r²SCAN+rVV10 run on α-cristobalite SiO2(101) with 4.9 single silanols per nm², reaction O-H* + SiMe4 → O-SiMe3* + CH4 (first ligand exchange), 1.63 nm² cell (remark: charges from the smooth valence density) finished: Bader charge on the reacting O atom in the transition state = -1.53 e, Bader charge on the reacting H atom in the transition state = 0.18 e, Bader charge on the reacting Si atom in the transition state = 2.74 e, Bader charge on the reacting C atom in the transition state = -0.35 e
r²SCAN+rVV10 run on OH-terminated amorphous InGaZnO4 (6.9 OH nm⁻²), reaction O-H* + ZrCl4 → O-ZrCl3* + HCl (first ligand exchange), A_cell = 1.16 nm² (remark: one patch of a glass that a learned potential made; other bonds change too; charges from the smooth valence density) finished: Bader charge on the reacting O atom in the transition state = -1.26 e, Bader charge on the reacting H atom in the transition state = 0.51 e, Bader charge on the reacting Zr atom in the transition state = 2.50 e, Bader charge on the reacting Cl atom in the transition state = -0.61 e